With DFT-PBEsol, we obtain for the band of the Mg-O stretch of OH2 bonded to Mg (one mode per cell) at the reacting site before the step Mg-O-H* + HfCl4 → Mg-O-HfCl3* + HCl (earlier: MgCp2 binds at O-H and loses Cp as CpH, then H2O replaces the grafted group's Cp with OH, releasing CpH) on α-cristobalite SiO₂(101) slab bearing 4.9 single silanols (≡Si-OH) per square nanometer of surface (supercell cross-section 1.6 nm²) (remark: not checked against measurements; other bonds also changed, which the equation doesn't show; less sure, as it couples to atoms that were held; rough, from few k-points) a total in-plane IR intensity per cell (both components added) of 2.1 km/mol.